Q: What does r²SCAN give for HfMn3Rh4 [Im-3m]?
A: The mean net atomic charge of Hf from Bader analysis is 1.70 e, the mean net atomic charge of Mn from Bader analysis is 0.78 e and the mean net atomic charge of Rh from Bader analysis is -1.01 e.

Q: What does r²SCAN give for Ti3Rh [Immm]?
A: The ħω_p is 3.67 eV, the rms Fermi velocity ⟨v_F²⟩^(1/2) is 3.09 ×10⁵ m/s, the ρ0λ product is 12.0 ×10⁻¹⁶ Ω m², the lowest plasma frequency ωp is 2.65 eV, the largest intraband plasma frequency is 4.12 eV and the ρ0λ along the best axis is 9.62 ×10⁻¹⁶ Ω m².